Computed values

DFT-r2SCAN gives monoclinic URh2Tl2S6 in C2/m an average net Bader charge per Tl atom of 0.62 e, an average net Bader charge per Rh atom of 0.58 e, an average net Bader charge per U atom of 2.08 e and an average net Bader charge per S atom of -0.75 e.
DFT-r2SCAN predicts that Hf4Au2CN in P-3m1 has an average net Bader charge per Hf atom of 1.79 e, an average net Bader charge per Au atom of -1.45 e, an average net Bader charge per C atom of -2.22 e and an average net Bader charge per N atom of -2.02 e.
r2SCAN+U predicts that CrMgP<sub>4</sub>O<sub>12</sub> in C2/c, no. 15 has an average net Bader charge per Mg atom of 1.80 e, an average net Bader charge per Cr atom of 1.59 e, an average net Bader charge per P atom of 3.89 e and an average net Bader charge per O atom of -1.58 e.
r2SCAN+rVV10 predicts that C<sub>3</sub>H<sub>3</sub>N<sub>3</sub>O<sub>2</sub> in P2<sub>1</sub>/c, no. 14 has an average net Bader charge per C atom of 0.81 e, an average net Bader charge per H atom of 0.31 e, an average net Bader charge per O atom of -0.51 e and an average net Bader charge per N atom of -0.78 e.